Calculated properties

r²SCAN predicts that CoIrTiGe (I-4m2, #119) has a volume of 13.3 Å^3/atom. PET-OMat-S (machine-learned potential) predicts that GaPtCoMn (F-43m, #216) has a volume of 13.5 Å^3/atom. MACE-MPA-0 (machine-learned potential) gives Zn2Cd3MgTe2Se4 (Cm, #8) a volume of 29.5 Å^3/atom. r²SCAN predicts that Ga2In3P2As3 (Cm, #8) has a volume of 25.0 Å^3/atom. LDA predicts that SnAu3Cu2 (P1, #1) (remark: doubtful: the cells may differ in a second way, such as a distortion that only some of them made, so their differences needn't come from the stated change) has a volume of 15.7 Å^3/atom. rev-vdW-DF2 gives Al4TeSeS2 (Cm, #8) a volume of 25.0 Å^3/atom. PBEsol predicts that AuPd2SrBa3 (R3m, #160) has a volume of 31.8 Å^3/atom. MACE-MPA-0 (machine-learned potential) gives Co5FeMn (P2/m, #10) a volume of 10.9 Å^3/atom.